Computed values

Within hybrid DFT (HSE06), interstitial F next to interstitial H in monoclinic HfO2 (space group P21/c) (charge -1, spin 1/2, about C1 symmetry, nucleus: Hf with 7 O at 2.04 to 2.25 Å, 3.52 Å from the atom with the most spin) (remark: this charge is never the stable one) is found to have an integrated spin magnetization in the atom's Voronoi volume of 0.013 electrons and a d-projected spin magnetization within the atom's PAW sphere of 0.012 electrons. Within LAK with a full core hole on r2SCAN geometries, an O atom (of a hydroxyl; neighbours Zn at 1.92 Å (which has 4 O), In at 2.18 Å (5 O); H at 0.990 Å; 0.99 Å from the defect) at interstitial H (charge +1; as a hydroxyl; nearest metals Zn at 2.4 Å, In at 2.5 Å, Ga at 2.5 Å, Ga at 2.5 Å and Zn at 2.6 Å) in In-Ga-Zn oxide (amorphous, 2:1:2 metal atomic ratio) (broadening = 1 eV, energy calibrated to expt. ZnO peak) (remark: not checked against measurements; a learned potential made the glass) is found to have a height of the only peak in the O K-edge absorption cross-section of 1.51 Mb. Ti adatom on free-standing monolayer SnO was studied in r2SCAN+rVV10 (remark: the electrons may not be bound; the same atoms are lower as another defect; an unsure charge correction; such values missed their lab check), where its trap level E_t − E_v (0/2−) equals 3.92 eV, its trap depth E_c − E_t (0/2−) equals -0.50 eV and its vacuum-referenced (0/-2) charge transition level equals -1.93 eV. the elementary step CH2OH* + * → HCHO* + H* on Mo(111) was studied in harmonic transition-state theory on rev-vdW-DF2 (remark: this method missed its lab check on barriers), where its log10(k_f/s⁻¹) at 200 °C equals 10.2, its log10(k_f/s⁻¹) at 300 °C equals 10.7, its log10(k_f/s⁻¹) at 400 °C equals 11.1 and its log10 of the reverse reaction rate per site in s⁻¹ at unit coverages and 300 °C equals 1.5. Within RPBE, substitutional O on the Se site in 2H-tungsten(IV) selenide (space group P63/mmc) (2H polytype, at the measured lattice, charge 0, C3v symmetry, local vibrational mode: the 2nd highest of 3, 2-fold degenerate) is found to have a harmonic frequency of 470 cm-1. Within rev-vdW-DF2, an adlayer of Me-amd on Al-terminated θ-CuAl2(001) (1.46 nm² cell, Me-amd: N,N'-dimethylacetamidinate) (remark: not checked against measurements; the surface itself rearranges) is found to have an average formation energy ΔE_form per adsorbed species at 4.1 adsorbates/nm², with gaseous CH4, NH3 and H2 as references of 3.19 eV. Within BEEF-vdW on rescaled rev-vdW-DF2 geometries, Ni_Mo defect at a depth of 4.6 Å in Mo/Si-terminated tetragonal MoSi2(110) (remark: the same calculation in rev-vdW-DF2 missed its lab check on pure metals) is found to have a Ni-for-Mo replacement energy (reference states: ferromagnetic solid for Ni, elemental solid for Mo) of 2.16 eV. gaseous SiH3(Me-amd) (name: (N,N'-dimethylacetamidinato)silane) was studied in PBE0-D3(BJ)//ωB97X-D3(BJ) (remark: not checked against measurements), where its IE_v equals 8.02 eV and its adiabatic IE with rearrangement upon ionization equals 7.04 eV. A Ga atom (neighbours O at 1.81, 1.84, 1.87 and 1.91 Å; nearest metal Zn at 2.77 Å; 4.71 Å from the defect) at an O vacancy (charge +1; the missing O was bonded to 2 Ga and 1 Zn; nearest metals Zn at 1.9 Å, Ga at 2.1 Å, Ga at 2.3 Å, Ga at 3.5 Å and Zn at 3.8 Å) in amorphous Ga-Zn-O with Ga:Zn = 2:1 was studied in DFT (r2SCAN) (remark: a learned potential made the glass; this form is never the stable one in HSE06), where its site-projected s spin magnetisation (PAW sphere) equals 0.002 electrons, its l = 1 projected spin population in the atom's PAW augmentation sphere equals 0.002 electrons and its d spin density integrated over the atom's PAW sphere equals 0.001 electrons. An O atom (neighbours In at 2.12 Å (which has 6 O), In at 2.14 Å (3 O), Zn at 2.15 Å (4 O), In at 2.20 Å (5 O); 2.47 Å from the defect) at an O vacancy holding one H (charge 0; as H on metal; the missing O was bonded to 3 In; nearest metals In at 2.0 Å, In at 2.0 Å, In at 2.7 Å, In at 3.4 Å and In at 3.5 Å) in amorphous In-Zn oxide (In:Zn = 2:1) was studied in HSE06 on r2SCAN geometries (remark: not checked against measurements; a learned potential made the glass; it may ionize in a larger cell; this form is never the stable one in HSE06), where its ¹⁷O a_iso equals -28.9 MHz, its ¹⁷O hyperfine tensor eigenvalue closest to zero equals -21.4 MHz, its intermediate-magnitude ¹⁷O A-tensor principal component equals -21.6 MHz and its principal ¹⁷O hyperfine coupling constant of largest magnitude equals -43.9 MHz. Within HSE06-D3(BJ)//r2SCAN+rVV10, the etch step (*Si)SiF3 + H(g) → *Si• + SiHF3(g) (H• breaking the last Si-Si back bond; once the site has reacted with 2 F2) on Si(100)-(2×1) surface with every surface dimer terminated by one F per atom (periodic surface cell, 1.18 nm² in area) (remark: not checked against measurements) is found to have an E_ads of the reactant prior to reaction (more negative = stronger binding) of -0.01 eV, an E_rxn, isolated reactants to isolated products of -1.63 eV, an energy change from the separated reactants to the products as adsorbed, desorption not included of -2.07 eV and an E_des of the gaseous product of 0.44 eV. Within r2SCAN+rVV10, Nb on B's site in free-standing monolayer h-BN (remark: such values missed their lab check) is found to have a trap level E_t − E_v (2+/+) of -1.67 eV, a vacuum-referenced (+2/+1) charge transition level of -7.71 eV, a trap level E_t − E_v (+/0) of 1.42 eV, a vacuum-referenced (+1/0) charge transition level of -4.62 eV, a trap level E_t − E_v (0/−) of 4.16 eV and a vacuum-referenced (0/-1) charge transition level of -1.88 eV. The initial uptake of HfCl4 after the inhibitor (dimethylamino)trimethylsilane (100 Pa; a full layer wherever it stays) on Co(0001), with a full layer of H in fcc hollows versus amorphous SiO2 with 4.1 OH per nm² (precursor gas at 10 Pa) was studied in transition-state theory on rev-vdW-DF2//r2SCAN+rVV10 (no better than guessing on published processes) (remark: this method missed its lab check on sticking probabilities; first steps on ideal surfaces, not a film's selectivity; one patch of a glass that a learned potential made; the limits are for a further step that takes 1 s or no time; the slab has a lower form; this approach missed its lab check on selectivity; uptake on H-covered Co may be too high; uptake on SiO2 may be too high), where its lower limit of log10 of the uptake rate on H-covered Co over that on SiO2 (150 °C) equals -7.1, its lower limit of log10 of the uptake rate on H-covered Co over that on SiO2 (250 °C) equals -8.0, its upper limit of log10 of the uptake rate on H-covered Co over that on SiO2 (150 °C) equals 4.9 and its upper limit of log10 of the uptake rate on H-covered Co over that on SiO2 (250 °C) equals 4.0. O interstitial in amorphous In-Ga-O (In:Ga = 1:1) (at a site where it rests at charge 0 as a peroxide ion, with O bonded to Ga at 1.96 Å, Ga at 2.01 Å, and O bonded to Ga at 1.89 Å) was studied in DFT (r2SCAN) (remark: a learned potential made the glass; not checked against measurements, and a related check on crystals missed; a single hole may be bound too weakly; one site in one model), where its effective U parameter (correlation energy) equals -0.19 eV. V_O near the a-Al2O3/a-InGaZn4O7 interface (2.6 Å into the amorphous InGaZn4O7 from interface 2, total charge 0, reaction: the O vacancy + H2 → 2 H on its cations) was studied in DFT (r2SCAN) (remark: one path at one site in one model; not checked against measurements), where its reverse reaction barrier equals 1.20 eV. An O atom (bonded to 1 In, 1 Ga and 1 Zn; 3.48 Å from the defect) at an O vacancy (charge 0; the missing O was bonded to 2 Ga and 2 Zn; nearest metals Ga at 1.5 Å, Ga at 1.6 Å, Zn at 2.5 Å, Zn at 3.3 Å and Zn at 3.6 Å) in a-InGaZnO4 at a low density of 5.24 g/cm³ was studied in HSE06 on r2SCAN geometries (remark: such values missed their lab check; a learned potential made the glass), where its C_Q(¹⁷O) equals 5.13 MHz. Within r2SCAN-D4//PBE0-D3(BJ), the gas-phase reaction AlH3(N(CH3)3) → AlH2(N(CH3)3) + H (remark: not checked against measurements) is found to have a molar enthalpy of reaction at 298 K of 352.9 kJ mol⁻¹. Within HSE06 (partly with r2SCAN force constants) + T-matrix and Boltzmann transport, substitutional B on the C site in 4H-carborundum (4H, C(k) site, q = -1, defect concentration 1×10²⁰ cm⁻³, T = 300 K, RTA, free-carrier scattering neglected) (remark: the same calculation in r2SCAN missed its lab check on dopants that give free carriers; the defect's scattering is probably a little low; the change in the bonds probably reaches beyond the atoms calculated) is found to have a ν at 50% cumulative κ_L of 4.7 THz and a phonon mean free path ℓ at which the normalised accumulated κ is 50% of 1000 nm. An O atom (bonded to 1 H at 0.97 Å, 1 Ti at 2.00 Å and 1 Hf at 2.39 Å; bonded to the added H; 2.1 Å into the amorphous HfO2 from the electrode's outer plane) at interstitial H (2.4 Å into the amorphous HfO2 from the electrode's outer plane) in a stack of amorphous HfO2 between TiN(001) electrodes with 5.2 more O per nm² was studied in LAK ΔSCF on r2SCAN geometries (remark: atoms' shifts narrowly missed their lab check; one small model of the interface; the stack has a lower, rebuilt form), where its change in the same atom's O 1s binding energy on introducing the defect equals 1.87 eV. Within harmonic transition-state theory on rev-vdW-DF2, the reaction of adsorbed Co(CH2CHCH2)(CO)3 with adsorbed H to form adsorbed Co(CO)3 and adsorbed CH3CHCH2 on the Si-terminated (111) facet of CoSi2 (remark: this method missed its lab check on barriers; the path may rise further; a lower path, on which other bonds change too, may exist; only an estimate, as no saddle converged) is found to have a log10 of the reverse reaction rate per site in s⁻¹ at unit coverages and 300 °C of -7.8. One NH3 molecule in Si32C16O48H32 supercell representing OSG (SiCOH) with one CH2 bridge per three oxygen bridges (one amorphous cell, at the diffusion path's bottleneck, nearest atom 0.84 Å from its center in the gas-free matrix, minimum penetrant–matrix distance H–H 1.97 Å) was studied in transition-state theory on r2SCAN+rVV10 (remark: not checked against measurements; the glass is a bond-switching model; may hold only below about 10^4 Pa; what the saddle joins is unconfirmed; a lower path may be missing; the top is approximate, as no saddle converged; uncertain by an order of magnitude or more; a real film may be far more permeable), where its cell-specific log10 permeability (mol/(m s Pa), dilute gas, T = 25 °C) equals -29.0. Within B3LYP-D4/C-PCM with 12 explicit outer waters, [AlF2(OH)(H2O)3](aq) (octahedral structure, 2S + 1 = 1) is found to have a d_avg(Al–F) of 1.789 Å, a mean bond length ⟨Al–OH⟩ of 1.855 Å, an average Al–O_w bond distance of 1.978 Å, a number of hydrogen bonds accepted from the solute by outer-shell water molecules of 5 and a number of hydrogen bonds donated to the solute by outer-shell water molecules of 4. an isolated pair of neutral Cs and Hg atoms (lowest electronic state found, relative to the separate atoms) was studied in scalar-relativistic PBE0 (remark: not checked against measurements), where its interatomic potential at 2.6 Å equals 1.723 eV, its interatomic potential at 2.8 Å equals 1.022 eV, its interatomic potential at 3 Å equals 0.544 eV, its interatomic potential at 3.25 Å equals 0.209 eV, its interatomic potential at 3.5 Å equals 0.042 eV and its interatomic potential at 3.75 Å equals -0.035 eV. the reaction CH3CCH* → CH3CC* + H* on Si-terminated NbSi2(10-12) was studied in rev-vdW-DF2, where its C-H bond length in the transition state (breaking bond) equals 1.48 Å, its imaginary frequency of the transition state (magnitude, rigid slab) equals 950 cm-1, its net charge on the adsorbate at the saddle point (Bader partitioning) equals -1.99 e and its zero-point energy correction to the forward activation energy equals -0.16 eV.